DFT results

Within r²SCAN, Co3Ga/a-Al2O3 (remark: a learned potential made the glass) is found to have a Φm of the separated electrode of 4.341 eV and an unrelaxed work of adhesion of 1.003 J/m2.
Ca0.5Pb0.5TiO3/LaAl0.25Sc0.75O3 on Ca0.5Pb0.5TiO3(001) was studied in a dielectric-dependent hybrid + SOC (remark: this method failed a lab check: barrier for electrons), where its conduction band offset ΔEc (positive if lower in Ca0.5Pb0.5TiO3) equals 2.603 eV.